Calculated properties

| Formula | Case | Functional | Remark | Result |
|---|---|---|---|---|
| a-InGaZnO4 model prepared by cooling at 270 K/ps | O atom (bonded to 3 Ga and 1 Zn at 1.89 to 2.12 Å), defect-free quenched configuration #8 | r²SCAN | such values missed their lab check; a learned potential made the glass | ¹⁷O C_Q 3.10 MHz; EFG asymmetry parameter η 0.31 |
| amorphous Ga2O3 | O atom (bonded to 3 Ga; 3.71 Å from the defect) at interstitial H (charge -1; as a hydroxyl; nearest metals Ga at 2.5 Å, Ga at 2.5 Å, Ga at 2.6 Å, Ga at 2.7 Å and Ga at 2.7 Å) | HSE06 on r2SCAN geometries | such values missed their lab check; a learned potential made the glass; metals trap two of the electrons, and in HSE06 such forms are almost never as stable as charge +1; includes a lasting rearrangement of the glass | ¹⁷O C_Q 6.39 MHz |
| amorphous In-Zn oxide (In:Zn = 1:1) | O atom (bonded to 1 In and 2 Zn at 1.96 to 2.03 Å), defect-free, quenched sample 1 | HSE06 on r2SCAN geometries | such values missed their lab check; a learned potential made the glass; the sign means little, as η is near 1 | ¹⁷O C_Q 3.04 MHz |
| amorphous In-Ga oxide (In:Ga = 1:1) | O atom (bonded to 1 In and 2 Ga; 3.60 Å from the defect) at interstitial H (charge +1; as a hydroxyl; nearest metals Ga at 2.5 Å, Ga at 2.7 Å, In at 2.7 Å, In at 2.7 Å and Ga at 2.8 Å) | LAK on r2SCAN geometries | such values missed their lab check; a learned potential made the glass | ¹⁷O C_Q 4.96 MHz |
| amorphous multicomponent oxide with In, Ga and Zn cations in a mole ratio of 2:1:1 | O atom (bonded to 3 In and 1 Ga; 3.15 Å from the defect) at an O vacancy holding one H (charge +1; as H on metal; the missing O was bonded to 2 Ga and 1 Zn; nearest metals Ga at 1.9 Å, Zn at 1.9 Å, Ga at 2.4 Å, Ga at 2.4 Å and Ga at 3.4 Å) | HSE06 on r2SCAN geometries | such values missed their lab check; a learned potential made the glass | ¹⁷O C_Q -2.24 MHz |
| amorphous multicomponent oxide with In, Ga and Zn cations in a mole ratio of 1:2:1 | O atom (bonded to 3 Ga; 3.98 Å from the defect) at an O vacancy holding two H (charge +2; as one H on metal and a hydroxyl; the missing O was bonded to 1 Ga and 3 Zn; nearest metals Zn at 1.8 Å, Zn at 1.9 Å, Zn at 2.1 Å, Ga at 2.4 Å and In at 3.4 Å) | r²SCAN | such values missed their lab check; a learned potential made the glass | ¹⁷O C_Q 5.74 MHz; EFG asymmetry parameter η 0.33 |
| amorphous multicomponent oxide with In, Ga and Zn cations in a mole ratio of 2:3:1 | O atom (bonded to 2 In and 1 Ga; to 2 In and 2 Ga without the defect; 2.42 Å from the defect) at an O vacancy (charge +2; the missing O was bonded to 1 In and 2 Ga; nearest metals In at 2.2 Å, Ga at 2.2 Å, Ga at 2.3 Å, In at 3.4 Å and Zn at 3.4 Å) | LAK on r2SCAN geometries | such values missed their lab check; a learned potential made the glass | ¹⁷O C_Q 4.10 MHz |